According to r²SCAN+rVV10, Li2 Mg1 Se4 Si1 [Pmn21, #31] has a net magnetization of 0.00 μ_B/atom.
According to r2SCAN, B1 S3 Sb1 [P213, #198] has a net magnetization of 0.00 μ_B/atom.
According to r2SCAN, Ge2 Mg1 Mn2 Sr1 [P4/nmm, #129] has a net magnetization of 0.00 μ_B/atom.
According to r²SCAN+rVV10, Cs2Ac(N3)Te2 [P-3m1] has a net magnetization of 0.00 μ_B/atom.